Computed values

r²SCAN run on Ra2Ba6Pt3P3 in R3 finished: total magnetic moment per atom = 0.00 μB/atom